DFT results

## Sc<sub>4</sub>Co<sub>2</sub>RhGa [R-3m]
DFT-r2SCAN results
nearest-neighbour bond length d(Sc–Rh): 2.72 Å
nearest-neighbour bond length d(Sc–Co): 2.76 Å
nearest-neighbour bond length d(Sc–Ga): 2.82 Å

## Pu2Cl3F2 [C2/m]
r2SCAN+U results
nearest-neighbour bond length d(Pu–F): 2.40 Å
nearest-neighbour bond length d(Pu–Cl): 2.83 Å

## K<sub>4</sub>Np<sub>3</sub>TiS<sub>8</sub> [R-3m]
r2SCAN+rVV10 results
nearest-neighbour bond length d(Ti–S): 2.63 Å
nearest-neighbour bond length d(Np–S): 2.79 Å
nearest-neighbour bond length d(K–S): 3.13 Å

## BaV<sub>10</sub>O<sub>17</sub> [C2/c]
r2SCAN+U results
nearest-neighbour bond length d(V–O): 1.75 Å
nearest-neighbour bond length d(Ba–O): 2.80 Å

## Ac<sub>2</sub>OsO<sub>6</sub> [P2<sub>1</sub>/c]
DFT-r2SCAN results
nearest-neighbour bond length d(Os–O): 1.89 Å
nearest-neighbour bond length d(Ac–O): 2.49 Å

## CaPt<sub>3</sub>P [P4mm]
DFT-r2SCAN results
nearest-neighbour bond length d(Pt–P): 2.21 Å
nearest-neighbour bond length d(Ca–Pt): 2.94 Å

## Ba<sub>5</sub>Pt<sub>2</sub>O<sub>9</sub>(O<sub>2</sub>) [C2/c]
DFT-r2SCAN results
shortest O–O bond length: 1.47 Å
nearest-neighbour bond length d(Pt–O): 1.92 Å
nearest-neighbour bond length d(Ba–O): 2.55 Å

## La4Mg3Fe2 [P2/m]
DFT-r2SCAN results
shortest Fe–Fe bond length: 2.24 Å
nearest-neighbour bond length d(La–Fe): 2.94 Å
nearest-neighbour bond length d(Mg–Fe): 3.20 Å
shortest Mg–Mg bond length: 3.25 Å

## La<sub>2</sub>RhZn<sub>6</sub> [P-3m1]
DFT-r2SCAN results
shortest Zn–Zn bond length: 2.60 Å
nearest-neighbour bond length d(Rh–Zn): 2.61 Å
nearest-neighbour bond length d(La–Zn): 3.09 Å

## Sr<sub>2</sub>CuAg [Amm2]
DFT-r2SCAN results
nearest-neighbour bond length d(Cu–Ag): 2.69 Å
nearest-neighbour bond length d(Sr–Ag): 3.24 Å
nearest-neighbour bond length d(Sr–Cu): 3.24 Å

## Ba<sub>5</sub>Ca<sub>2</sub> [I4/mmm]
DFT-r2SCAN results
shortest Ca–Ca bond length: 3.96 Å
nearest-neighbour bond length d(Ba–Ca): 4.14 Å
shortest Ba–Ba bond length: 4.38 Å

## K<sub>2</sub>Sn<sub>2</sub>S<sub>3</sub> [I2<sub>1</sub>3]
r2SCAN+rVV10 results
nearest-neighbour bond length d(Sn–S): 2.56 Å
nearest-neighbour bond length d(K–S): 3.11 Å